| Compound | Case | Functional | Remark | Solute segregation energy, referenced to a substitutional site in bulk Rh (negative values favour segregation) [eV] |
|---|---|---|---|---|
| Sn segregated at the Σ9 (114)[11̄0] symmetric tilt grain boundary in fcc Rh | Rh substitutional site, 0.7 Å off the boundary plane, 1 solute/1.23 nm² | r²SCAN | this method missed its lab check | -0.12 |